loss of one H atom from adsorbed AlH3F to the Al/Ru-terminated RuAl(110) surface, leaving AlH2F* and H*; rev-vdW-DF2 (remark: this method puts whole depositions too far uphill); reaction energy (each species adsorbed separately): -0.95 eV
rebonded SB-stepped Si(001)-2×1 surface (otherwise bare), reaction GeH3* → GeH2* + H* (decomposition of an adsorbed fragment; the group's H moves to a surface Si atom that is two bonds from its site, and its Ge atom bonds to a surface Si atom that is bonded to its site) at two neighbouring rebonded atoms at a step's foot (Si-GeH3 and Si-H), surface supercell of 4.73 nm²; HSE06-D3(BJ)//r2SCAN+rVV10 (remark: not checked against measurements; a bare dimer is flat rather than buckled in some state; its electronic state is in doubt; the steps were kept buckled, though a level form with spins is lower in some methods); reaction energy: -0.83 eV
hydroxylated anatase TiO2(001), with 4.7 terminal OH per nm², reaction O-H* + O-Ti(NEt2)3* → (O)2Ti(NEt2)2* + HNEt2 (later ligand exchange; following O-H* + Ti(NEt2)4 → O-Ti(NEt2)3* + HNEt2; the grafted Ti is bonded to one O of the surface), 1.28 nm² cell; r2SCAN+rVV10 (remark: not checked against measurements; may be largely strain); reaction energy (to the separated products): -0.04 eV; reaction energy (to the adsorbed products, before desorption): -0.31 eV; desorption energy of the gaseous product: 0.27 eV
bare W(110), reaction Cu(acac)2 → Cu(acac)* + acac* (dissociative adsorption), 1.13 nm² cell; r2SCAN+rVV10 (remark: not checked against measurements; other bonds change too); reaction energy (from the separated reactants to the product): -6.90 eV
the reaction H2O2* → 2 OH* on Ir(111) precovered with 1.9 (EtCp) per nm², 1.61 nm² cell; rev-vdW-DF2 (remark: not checked against measurements); reaction energy (each species adsorbed separately): -2.42 eV
Si0.5Ge0.5(100)-(2×1), with one F on each dimer atom, etch step F2(g) → F (on a further Ge) + F (on the site's own Ge), with none of the surface's bonds parted, though Si-Ge is stretched to 2.9 Å (the first reaction of F2 near the Ge-Si dimer bond of (*Ge)2(*SiF)GeF), cell area 1.22 nm²; r2SCAN+rVV10 (remark: not checked against measurements; a structure isn't fully relaxed; its electronic state is in doubt; one random arrangement of the alloy); reaction energy (from the separated reactants to the product): -4.27 eV
elementary step AlH2(acac)(ads) → AlH(acac)(ads) + H(ads) on Mo(110), acac: acetylacetonate; optB88-vdW//rev-vdW-DF2 (remark: this method puts whole depositions too far uphill); reaction energy (each species adsorbed separately): -0.25 eV
OH-covered a-SiO2 with 4.1 OH sites per nm², reaction O-H* + O-Al(OH)2* → (O)2Al(OH)* + H2O (condensation; following O-H* + AlMe3 → O-AlMe2* + CH4 and then O-AlMe2* + H2O → O-AlMe(OH)* + CH4 and then O-AlMe(OH)* + H2O → O-Al(OH)2* + CH4; the grafted Al is bonded to one O and one OH of the surface), simulation cell of area 1.45 nm²; HSE06-D3(BJ)//r2SCAN+rVV10 (remark: not checked against measurements; one patch of a glass that a learned potential made); reaction energy (to the separated products): 1.50 eV; reaction energy (to the separated products, at the best site found): 1.25 eV; reaction energy (to the adsorbed products, before desorption): 0.02 eV; desorption energy of the gaseous product: 1.48 eV